| Formula | Space group | Case | Functional | Theoretical band gap [eV] | measured |
|---|---|---|---|---|---|
| Li3Sb | Fm-3m | -2.25% uniaxial strain along [111] | LDA (VWN) | 0.66 | unstrained Li3Sb (β, Fm-3m): band gap 1.25 eV |
| trigonal SrGaGeH | P3m1 | - | GW (G0W0 from PBEsol) | 0.86 | - |